We ran PBEsol ΔSCF on r²SCAN+rVV10 geometries on a surface N atom (bonded to 2 Si, and to Ga of the adsorbate; 0.2 Å below the adsorbate-free surface's top heavy atom) beside intact adsorbed GaEt3 on clean β-Si3N4(0001) slab (coverage 0.67 per nm²) (remark: its lab check passed, but had no case like this; the surface is metastable, as it has a lower form; partly dissociated, with a bond stretched by over 18%; at best metastable, as a reacted form is lower) and found that its N 1s core ionization energy (relative to the vacuum level of the surface with no adsorbate, calibrated using one experimental peak) is 403.15 eV and its N 1s binding energy shift relative to the substrate peak is 0.34 eV.